Task: estimate the HSE06 on r²SCAN geometries result for an O atom (bonded to 2 In and 2 Zn at 1.97 to 2.16 Å) in amorphous InGaZnO₄ quenched at 270 K/ps (non-defective cell, melt-quench realization 4) (remark: such values missed their lab check; a learned potential made the glass).
Answer: quadrupole coupling C_Q of ¹⁷O -1.92 MHz